Pca2$_1$ ZrO$_2$ (100) with a Fm$\bar{3}$m LaTe (100) overlayer was studied in r2SCAN+rVV10, where its d$_{min}$ (film–substrate) equals 2.30 Å and its dipole potential step across the interface equals -0.67 eV.

Within r2SCAN+rVV10, P$\bar{3}$m1 CaCd$_2$As$_2$ (0001) with a P$\bar{6}$m2 MoP (10$\bar{1}$0) overlayer is found to have a d$_{min}$ (film–substrate) of 2.44 Å and a dipole potential step across the interface of 1.19 eV.

Within r2SCAN+rVV10, P6/mmm LaCu2(10-11) on P63mc GaN(10-10) is found to have a d$_{min}$ (film–substrate) of 2.30 Å and a dipole potential step across the interface of -1.74 eV.

R$\bar{3}$ ZnGeO$_3$ (0001) with a P4/mmm TiAl (101) overlayer was studied in r2SCAN+rVV10, where its d$_{min}$ (film–substrate) equals 2.25 Å and its dipole potential step across the interface equals 0.75 eV.

Cm B$_4$C (010) with a P6$_3$/mmc Ti$_2$GaN (10$\bar{1}$1) overlayer was studied in r2SCAN+rVV10, where its d$_{min}$ (film–substrate) equals 1.53 Å.

Within r2SCAN+rVV10, Fd$\bar{3}$m MgRh$_2$O$_4$ (100) with a Pm$\bar{3}$m ThTe (100) overlayer is found to have a d$_{min}$ (film–substrate) of 2.12 Å and a dipole potential step across the interface of 0.06 eV.

P$\bar{3}$m1 CaMg$_2$As$_2$ (0001) with an I4$_1$/amd WB (001) overlayer was studied in r2SCAN+rVV10, where its d$_{min}$ (film–substrate) equals 2.20 Å and its dipole potential step across the interface equals 2.03 eV.

P63/mmc MnSb(10-11) on Pnma BaH2(001) was studied in r2SCAN+rVV10, where its d$_{min}$ (film–substrate) equals 1.90 Å and its dipole potential step across the interface equals 2.14 eV.

P3$_2$21 SiO$_2$ (01$\bar{1}$1) with a C2/m ZnV$_2$O$_6$ (001) overlayer was studied in r2SCAN+rVV10, where its d$_{min}$ (film–substrate) equals 1.62 Å.

Within r2SCAN+rVV10, P6$_3$/mmc InSe (0001) with a Fm$\bar{3}$m PaAs (100) overlayer is found to have a d$_{min}$ (film–substrate) of 2.93 Å and a dipole potential step across the interface of -1.32 eV.

Within r2SCAN+rVV10, P$\bar{3}$m1 HfS$_2$ (0001) with a Fddd TiGe$_2$ (010) overlayer is found to have a d$_{min}$ (film–substrate) of 2.78 Å and a dipole potential step across the interface of -0.54 eV.

R$\bar{3}$m B (10$\bar{1}$1) with a Fd$\bar{3}$m LiGa (111) overlayer was studied in r2SCAN+rVV10, where its d$_{min}$ (film–substrate) equals 2.03 Å and its dipole potential step across the interface equals -1.80 eV.

P4/nmm NdOBr (001) with a P4/nmm ZrS (001) overlayer was studied in r2SCAN+rVV10, where its d$_{min}$ (film–substrate) equals 3.53 Å and its dipole potential step across the interface equals 0.03 eV.

R3m KBrO$_3$ (11$\bar{2}$0) with an Immm V$_3$B$_4$ (001) overlayer was studied in r2SCAN+rVV10, where its d$_{min}$ (film–substrate) equals 1.84 Å and its dipole potential step across the interface equals 0.01 eV.

Within r2SCAN+rVV10, Fd-3m YNi2(100) on Pnma Ca2Sn(001) is found to have a d$_{min}$ (film–substrate) of 2.49 Å and a dipole potential step across the interface of 1.16 eV.

Within r2SCAN+rVV10, F$\bar{4}$3m ZnTe (110) with a Cmcm TiSi$_2$ (010) overlayer is found to have a d$_{min}$ (film–substrate) of 2.61 Å and a dipole potential step across the interface of -1.02 eV.